First-principles data

additional H atom in a-Ru$_{37}$Ta$_{37}$N$_{26}$, in one cell, at the highest saddle of the easiest endless path, with nearby atoms Ru 1.67, Ta 1.78, Ta 1.81 Å away; DFT (r2SCAN) (remark: a learned potential made the glass); imaginary vibrational frequency of H in the fixed host, lowest of three modes: 602 cm^-1; H local vibrational mode (LVM) frequency (middle of three, fixed host): 1741 cm^-1; hydrogen vibrational wavenumber in the fixed host (highest of three modes): 2036 cm^-1